Computed values

r²SCAN+rVV10 gives the reaction Si-CH3 + CH3OH → Si-OCH3 + CH4 of one molecule with one Si-CH3 bond in hydrogenated amorphous silicon carbon nitride (SiCN:H) with 39 at.% H (model composition Si36N22C28H54) (1.86 Å bond selected for a low-energy activated complex, first shell of 2 N and 2 C for the attacked Si, 3 H and 1 Si for the leaving C, Si–C–neighbor angles 110°, 111°, 112°) (remark: this method missed its lab check on reaction energies; the glass is a bond-switching model) a reaction free energy (25 °C, 1 bar of each gas, by-product in the gas phase) of -1.25 eV, a reaction free energy (400 °C, 1 bar of each gas, by-product in the gas phase) of -1.15 eV and a reaction free energy (900 °C, 1 bar of each gas, by-product in the gas phase) of -1.00 eV. r²SCAN+rVV10 predicts that the reaction Si-O + HBr → Si-Br + H-O of one molecule with one Si-O bond in porous OSG low-k dielectric (SiCOH) with Si:CH3 = 3:2 (represented by Si27C18O45H54) (for one reaction site picked to give a low-energy product, where O joining 2 Si at 151° is displaced from Si bonded to 3 O and 1 C, breaking a 1.63 Å bond) (remark: this method missed its lab check on reaction energies; the glass is a bond-switching model) has a G(products) − G(reactants) at 25 °C with each gas at 1 bar of 0.38 eV, a G(products) − G(reactants) at 400 °C with each gas at 1 bar of 0.92 eV and a G(products) − G(reactants) at 900 °C with each gas at 1 bar of 1.60 eV. r²SCAN+rVV10 predicts that the reaction P-O + H2O → P-OH + H-O of one molecule with one P-O bond in amorphous phosphosilicate with a 1:8 phosphorus-to-silicon atom ratio (represented by Si32P4O74) (for cleavage of one typical 1.57 Å bond between the P under attack (bound to 4 O) and the departing O (bound to 1 P and 1 Si, bond angle 132°)) (remark: this method missed its lab check on reaction energies; the glass is a bond-switching model) has a G(products) − G(reactants) at 25 °C with each gas at 1 bar of 0.51 eV, a G(products) − G(reactants) at 400 °C with each gas at 1 bar of 1.12 eV and a G(products) − G(reactants) at 900 °C with each gas at 1 bar of 1.88 eV.